First-principles data

Compound & Space group & Case & Functional & Result \\
\hline
α-tantalum hemicarbide & #164 & - & TASK & electronic density of states near the Fermi level (within about 0.2 eV) 0.218 states/eV per atom \\
orthorhombic Pb2Hg3SeTe4 & #71 & - & PBEsol & electronic density of states near the Fermi level (within about 0.2 eV) 0.373 states/eV per atom \\
hexagonal dinickel germanide (Ni2Ge) & #194 & -0.8% [11-20] uniaxial strain & rSCAN & electronic density of states near the Fermi level (within about 0.2 eV) 0.580 states/eV per atom \\
orthorhombic BaCu2O3 & #65 & ε_biax = +1% in the (001) plane, all other strains zero & PBEsol & electronic density of states near the Fermi level (within about 0.2 eV) 0.311 states/eV per atom; energy difference ΔE with respect to the unstrained lattice 2.594 meV atom⁻¹; ⟨σ∥⟩ (tension positive) 3.452 GPa \\
tetragonal Ga4SbSe3 & #139 & - & PBEsol & electronic density of states near the Fermi level (within about 0.2 eV) 0.334 states/eV per atom; G_Hill 31.63 GPa; aggregate Young's modulus Y (VRH) 82.29 GPa; C11 122.8 GPa; C12 37.74 GPa; C13 42.96 GPa \\
TaTi2 & Fd-3m & on the lattice of TaV2 & r2SCAN & electronic density of states near the Fermi level (within about 0.2 eV) 1.143 states/eV per atom; spin polarisation of the electronic states near the Fermi level 13.97 %; largest on-site spin moment 0.718 μ_B \\
VNi5Cu2 & I4/mmm & - & rMS-RPBEl & electronic density of states near the Fermi level (within about 0.2 eV) 0.734 states/eV per atom \\
orthorhombic CdGa3 & #65 & -2% [010] uniaxial strain & BEEF-vdW & electronic density of states near the Fermi level (within about 0.2 eV) 0.408 states/eV per atom; uniaxial normal stress (compression negative) -0.521 GPa \\